DFT results

BeO (F-43m); PBE+D3(BJ); computed band gap 6.89 eV; vs measured: BeO (P63mc): band gap = 10.6 eV
rutile GeO2, at 12 gigapascals; GW (G0W0@PBE); computed band gap 4.43 eV; vs measured: GeO2 (rutile, P42/mnm) at ambient pressure: optical gap = 5.35 eV (direct-allowed transition)